r2SCAN run on Al2Pt [Fm-3m], CaF2 prototype, uniform dilation under tensile load (remark: past the first instability in r2SCAN) finished: hydrostatic tensile stress at a mean linear strain of 12% = 22.1 GPa, hydrostatic tensile stress at a mean linear strain of 14% = 22.3 GPa, hydrostatic tensile stress at a mean linear strain of 16% = 22.1 GPa, hydrostatic tensile stress at a mean linear strain of 18% = 21.4 GPa
r2SCAN+rVV10 run on amorphous As2Se3, reaction As-As + HCl → As-Cl + H-As of one molecule with one As-As bond, at one 2.52 Å bond picked as typical, with the attacked As bonded to 2 Se and 1 As, and the leaving As to 2 Se and 1 As at angles of 93° and 106° to the bond, with the molecule beside it, before it reacts (remark: a learned potential made the glass) finished: net Bader charge of the arsenic atom under attack = 0.33 e, Bader charge of the leaving arsenic = 0.30 e, net Bader charge on the reacting molecule's Cl = -0.43 e, Bader charge of the transferred hydrogen = 0.32 e
r2SCAN run on tetragonal SrTiO3 [I4/mcm], Os on Ti's site, net spin 2 μB at charge +2 and 3 μB at charge +1 (remark: depends on the cell's size; may include a distortion of the host itself; such energies were too low in their lab check) finished: Eem^vert (e⁻ capture, initial q = +2) = 0.67 eV, vertical photoionisation energy for electron release from charge state +1 = 2.17 eV, photon energy of vertical emission on hole capture at charge +1, if radiative = 0.13 eV, optical ionization energy (vertical) for hole detrapping from charge +2 = 1.63 eV
PBEsol on HSE06 geometries run on ferroelectric orthorhombic HfO2, Ti_Hf–Zr_Hf pair, charge +1, spin 1/2, about C1 symmetry, nucleus: Ti with 7 O at 1.88 to 2.27 Å, part of the defect, 2.15 Å from the atom with the most spin (remark: a lower, rearranged state exists; the electron may be partly the host's own) finished: local spin population from Voronoi analysis = -0.022 electrons
PBEsol run on AlN [F-43m], fully relaxed (111)[11-2] shear deformation finished: true stress in shear at 21% strain = 8.80 GPa, true stress in shear at 24.5% strain = 9.38 GPa, true stress in shear at 28% strain = 9.89 GPa, true stress in shear at 31.5% strain = 10.3 GPa, true stress in shear at 35% strain = 10.5 GPa, true stress in shear at 36.8% strain = 10.4 GPa
optB88-vdW//rev-vdW-DF2 run on the reaction Cu(P(CH3)3)Cp(g) + 1/2 chd(g) → Cu(s) + 1/2 C6H6(g) + CpH(g) + P(CH3)3(g), chd: 1,3-cyclohexadiene (remark: this method missed its lab check, putting depositions too far uphill) finished: reaction energy (electronic) = -0.49 eV, ΔrG at 200 °C, pi = 1 bar for every gas = -1.16 eV, ΔrG at 300 °C, pi = 1 bar for every gas = -1.29 eV, ΔrG at 400 °C, pi = 1 bar for every gas = -1.41 eV
r2SCAN run on V2N [P-31m], interstitial C, most stable site, C next to 6 V and 1 N, host N displaced off the lattice sites, C taken from CH4 with release of H2 (remark: not checked against measurements; the lowest interstitial has a host atom off its site, which may take a high barrier to reach; in the undisturbed crystal it would dissolve less, bind to vacancies more strongly and perhaps move faster) finished: dissolution energy neglecting zero-point vibrations = 1.24 eV, dissolution energy including zero-point vibrational energy = 0.70 eV
rev-vdW-DF2 run on SiCl3F adsorbed on Si/Ti-terminated C54-TiSi2(131) (axes a < b < c) finished: ΔZPVE on adsorption = 0.01 eV, net atoms-in-molecules (AIM) charge of the adsorbate = -0.09 e, work function shift on adsorption at 1 adsorbate per 1.11 nm² = -0.37 eV, upper end of the adsorbate's harmonic vibrational spectrum = 898 cm-1
DD-PBE0 on HSE06 geometries run on α-Al2O3 [R-3c], F_O–Zr_Al pair, charge -1, spin 1/2, about C1 symmetry, nucleus: Zr with 5 O at 2.06 to 2.37 Å and 1 F at 2.11 Å, part of the defect and with the most spin (remark: hardly checked against measurements for such a metal; the orbital term is left out, and may be large; the isotropic part lacks core polarization) finished: anisotropic component (A∥ − A_iso)/2 of the ⁹¹Zr hyperfine tensor = 22.4 MHz
HSE06 on r2SCAN geometries run on Ga2O3 (amorphous), Ga atom (bonded to 6 O; 3.90 Å from the defect) at an O vacancy (charge +2; the missing O was bonded to 3 Ga; nearest metals Ga at 2.1 Å, Ga at 2.2 Å, Ga at 3.0 Å, Ga at 3.1 Å and Ga at 3.3 Å) (remark: such values missed their lab check; a learned potential made the glass) finished: ⁷¹Ga C_Q = 9.4 MHz
r2SCAN+rVV10 run on silanol-terminated SiO2(101) in the α-cristobalite structure, αOH = 4.9 OH/nm² (single silanols only), reaction O-ZnMe* + H → O-Zn* + CH4 (ligand's removal by a hydrogen atom; following O-H* + ZnMe2 → O-ZnMe* + CH4; the grafted Zn is bonded to one O of the surface), surface cell area 1.63 nm² finished: zero-point vibrational contribution to the activation energy out of the adsorbed precursor state = 0.07 eV, ZPE contribution to the saddle-point energy relative to the separated reactants = 0.08 eV, zero-point energy correction to the adsorption energy before reaction = 0.01 eV, ΔE_ZPE of the overall reaction, from separated reactants to separated products = 0.23 eV
r2SCAN run on Nb2N [P-31m], Sc on Nb's site, rich limits set by the pure elements or spontaneous vacancies, ignoring other compounds (remark: not checked against measurements) finished: Sc impurity formation energy in the Nb-rich limit, referenced to bulk Sc = -0.74 eV, Sc impurity formation energy in the N-rich limit, referenced to bulk Sc = -2.32 eV
a collision-limit estimate on PBE0-D3(BJ) run on gas-phase reaction Ag(hfac)(PH3) → Ag(hfac) + PH3, hfac: hexafluoroacetylacetonato (remark: not checked against measurements) finished: log10(k∞,max/s⁻¹) at 200 °C = 3.2, log10(k∞,max/s⁻¹) at 300 °C = 5.7, log10(k∞,max/s⁻¹) at 400 °C = 7.4
LAK on r2SCAN geometries run on amorphous oxide with a metal composition of In:Ga:Zn = 2:3:1, O atom (bonded to 3 In; 3.86 Å from the defect) at an O vacancy holding two H (charge 0; as two H on metals; the missing O was bonded to 1 In and 2 Ga; nearest metals Ga at 2.0 Å, In at 2.1 Å, Ga at 2.5 Å, In at 3.0 Å and Ga at 3.4 Å) (remark: such values missed their lab check; a learned potential made the glass) finished: ¹⁷O quadrupole coupling constant (C_Q) = 4.50 MHz
LDA run on phosphorus-substituted GaN in the wurtzite structure at an anion-site concentration of 2.08%, σ = 0, Ga48PN47 supercell (remark: the same calculation in r2SCAN+rVV10 missed its lab check) finished: high-frequency dielectric constant perpendicular to the c axis = 5.79, ε∞ parallel to c = 5.98
HSE06 on r2SCAN geometries run on amorphous In-Ga-Zn oxide (In:Ga:Zn = 10:1:1), Ga atom (bonded to 4 O; 3.72 Å from the defect) at an O vacancy (charge +2; the missing O was bonded to 2 In and 1 Zn; nearest metals Zn at 1.7 Å, In at 2.5 Å, In at 2.6 Å, In at 3.4 Å and In at 3.5 Å) (remark: such values missed their lab check; a learned potential made the glass) finished: ⁷¹Ga C_Q = 14.4 MHz
B2GP-PLYP-D3(BJ)//ωB97X-D3(BJ) run on electron-induced cleavage of a free Cr(C6H6)(CO)2 molecule into neutral Cr(CO)2, the C6H6⁺ fragment ion and 2 outgoing electrons (remark: not checked against measurements; a ground state's spin is unsure; spin-contaminated) finished: 0 K thermochemical threshold energy = 11.42 eV
HSE06 ΔSCF run on HfO2/SiO2 on s-Si0.5Ge0.5(001) (pseudomorphic to Si), Si atom (bonded to 1 P at 2.29 Å and 3 Si at 2.35 to 2.40 Å; bonded to the added P; 1.8 Å into the Si0.5Ge0.5 from the Si0.5Ge0.5/SiO2 interface at the channel's upper face) at a Si dangling bond (backed by one Ge, one O and one Si) with P in place of the Si (charge 0; 0.5 Å into the Si0.5Ge0.5 from the Si0.5Ge0.5/SiO2 interface at the channel's upper face) in a stack (remark: atoms' shifts narrowly missed their lab check; one small model of the interface; the alloy is an ordered stand-in; the frozen core made Si's shifts 12% too large in test molecules) finished: Si 2p core-level shift (CLS) referenced to the same atom in the defect-free cell = 0.26 eV
rev-vdW-DF2//r2SCAN+rVV10 run on unpassivated W(110) surface, reaction F* + SiMe3* → SiMe3F (ligand's removal by a reducing agent's fragment; following SiMe3F → SiMe3* + F*; the grafted Si is bonded to three W of the surface), surface cell area 1.13 nm² (remark: not checked against measurements; other bonds change too) finished: Ea,rev (from adsorbed products) = 0.65 eV
ωB97M-V//ωB97X-D3(BJ) run on reaction of Sn(CH3)3F with HF to form Sn(CH3)2F2 and CH4 in the gas phase (remark: this method missed its lab check on activation energies) finished: ΔH‡(298 K) relative to separated reactants on the singlet surface = 68.3 kJ mol⁻¹
rev-vdW-DF2 run on RuF5 adsorbate on the Al/Ru-terminated RuAl(110) facet finished: shortest bond between an Ru atom of the adsorbate and an Ru atom of the surface = 2.29 Å, shortest Ru–Al bond length between adsorbate and surface = 3.08 Å, shortest F–Al bond length between adsorbate and surface = 1.82 Å, maximum Ru-F bond length within the adsorbate = 2.14 Å
HSE06 on r2SCAN geometries run on amorphous oxide with a metal composition of In:Ga:Zn = 5:1:3, O atom (bonded to 2 In and 2 Zn; 3.35 Å from the defect) at an O vacancy holding one H (charge -1; as H on metal; the missing O was bonded to 2 In and 2 Zn; nearest metals In at 1.7 Å, In at 2.0 Å, Zn at 2.3 Å, Zn at 2.9 Å and Ga at 3.6 Å) (remark: such values missed their lab check; a learned potential made the glass; it may ionize in a larger cell; metals trap two of the electrons, and in HSE06 such forms are almost never as stable as charge +1) finished: ¹⁷O quadrupole coupling constant (C_Q) = -1.04 MHz
harmonic transition-state theory on rev-vdW-DF2 run on reaction Co(CO)3(NO)* → Co(CO)3* + NO* on Al/Co-terminated CoAl(110) precovered with 4.4 CO per nm², 0.91 nm² surface supercell (remark: this method missed its lab check on clean surfaces' barriers; the saddle has no imaginary mode on a rigid slab; may be too fast, as any rise to the separated fragments isn't counted) finished: log10 of the rate constant of the forward reaction in s⁻¹ at 200 °C = 9.7, log10 of the rate constant of the forward reaction in s⁻¹ at 300 °C = 10.2, log10 of the rate constant of the forward reaction in s⁻¹ at 400 °C = 10.6, log10(reaction probability per collision from the gas) at 300 °C, site blocking by the layer ignored = 0.0
LAK on r2SCAN geometries run on amorphous ternary oxide containing indium and gallium in a mole ratio of 1 to 1, Ga atom (bonded to 4 O at 1.83 to 1.87 Å), defect-free, melt-quenched sample 5 (remark: such values missed their lab check; a learned potential made the glass; the sign means little, as η is near 1) finished: ⁷¹Ga C_Q = -9.1 MHz